| Crystal | Case | Method | Remark | Result |
|---|---|---|---|---|
| (101)-oriented alpha-cristobalite SiO2 with 4.9 Q3 Si-OH surface sites per nm² | band of the O-H stretch of weakly hydrogen-bonded OH bonded to Si (2 modes per cell) at the reacting site before the step O-H* + SiMe3Cl → O-SiMe2Cl* + CH4, lateral cell size 1.6 nm² | rev-vdW-DF2 | such values missed their lab check in r2SCAN+rVV10 | intensity-weighted mean harmonic frequency 3539 1/cm |
| (2×1) reconstruction of clean Si(001) | band of the Si-H stretch of SiH bonded to three Si (one mode per cell) at the reacting site after the step Ge2H6(g) → Ge2H5* + H* (at neighbouring atoms of two dimers in one row (bare Si and bare Si)), lateral cell size 2.4 nm² | DFT-PBEsol | the product may have lower forms | ω_harm 2070 1/cm |
| β-trisilicon tetranitride | carbon dopant on a silicon site next to a nitrogen-site vacancy (C_{Si}–V_{N}), charge +3, Cs symmetry, local vibrational mode: the highest of 2, mainly a stretch of N-C | RPBE at r2SCAN's lattice | - | harmonic vibrational wavenumber 1288 1/cm |
| monoclinic hafnium dioxide | interstitial nitrogen (N_{i}), charge +2, C1 symmetry, local vibrational mode: the highest of 2 | PBEsol at r2SCAN's lattice | its lab check passed, but had no case like this | harmonic vibrational wavenumber 1075 1/cm |